First-principles data

| formula | space group | system | functional | defect formation energy [eV] |
|---|---|---|---|---|
| Mg2Ga | P31m | neutral Mg-on-Ga antisite (site 2 of 2), 54-atom host supercell, Ga-rich regime | PET-OMat-S (machine-learned potential) | 0.8 |